Calculated properties

- isolated W adatom on W(110) biaxially stretched by 1.5%: r²SCAN+rVV10 closest W separation at the energetically most favourable adsorption site 2.45 Å, adsorption height at the most stable site, measured from the clean surface's topmost atom 1.80 Å, Bader charge at the preferred adsorption site -0.23 e, absolute Hirshfeld spin moment of the adatom at its most stable site 0.00 Bohr magnetons